Simulation summary

## Sr4Ru2O9 (P321)
DFT (r2SCAN) results
density: 5.30 g/cm³
energy above competing phases: -50 meV/atom
cohesive energy: 5.34 eV/atom

## BaLaMgRuO6(211) slab (I-4)
DFT (r2SCAN) results
remark: may be polar
surface energy: 1.40 J/m²

## Sr2NdRuO6 (Pc)
DFT (r2SCAN) results
remark: 4f moments left out
net moment: 0.00 μB per atom

## Ti2GaN(10-11) slab (P6_3/mmc)
DFT (r2SCAN) results
surface energy: 2.01 J/m²

## La3Mn2S6Br (P21)
DFT (r2SCAN) results
bulk modulus: 46 GPa

## Mn3N(11-21) slab (P6_322)
r2SCAN+rVV10 results
work function: 4.17 eV

## FeCo4Al3 (R-3m)
DFT (r2SCAN) results
largest atomic moment: 2.95 μB
magnetisation: 0.70 T
size of the spin polarisation at Fermi level: 40 %
lead of parallel spins over the best other order: 6 meV per magnetic atom

## Fe7Pt (Im-3m)
r2SCAN+DMFT at 600 K with a fixed double counting, paramagnetic results
paramagnet's gap by DMFT: 0.0 eV
largest instantaneous local moment along one axis by DMFT: 2.54 μB
paramagnet's largest lasting local moment along one axis by DMFT: 2.18 μB

## MgTiVO4 (Imma)
r2SCAN+U results
density: 4.07 g/cm³
energy above competing phases: 90 meV/atom

## manganese(II) titanate-I
PBEsol, on the structure from HSE06 results
electronic permittivity in PBEsol: 7.76

## Ti2ZnGe3 (Amm2)
ab initio molecular dynamics (r2SCAN, at a learned potential's melting point) results
volume of the crystal at the calculated melting point, by ab initio dynamics: 16.39 Å³ per atom

## FeB2 (Pnma), (210) surface, no spin
DFT (r2SCAN) results
work function: 4.60 eV